Calculated properties

| Formula | Symmetry | System | Functional | E$_b$ for F$_{\mathrm{O}}^{+1}$ + Lu$_{\mathrm{Hf}}^{0}$ → (F$_{\mathrm{O}}$–Lu$_{\mathrm{Hf}}$)$^{+1}$ (isolated defects minus complex) [eV] | E$_b$ for F$_{\mathrm{O}}^{+1}$ + Lu$_{\mathrm{Hf}}^{-1}$ → (F$_{\mathrm{O}}$–Lu$_{\mathrm{Hf}}$)$^{0}$ (isolated defects minus complex) [eV] | E$_b$ for F$_{\mathrm{O}}^{0}$ + Lu$_{\mathrm{Hf}}^{-1}$ → (F$_{\mathrm{O}}$–Lu$_{\mathrm{Hf}}$)$^{-1}$ (isolated defects minus complex) [eV] |
|---|---|---|---|---|---|---|
| monoclinic HfO2 | P21/c | F on O's site next to Lu on Hf's site | PBE0 | 0.24 | 0.50 | 0.38 |